DFT results

We ran r2SCAN on BaHg2CdZn in No. 129 and found that its magnetic moment per atom is 0.00 Bohr magnetons per atom.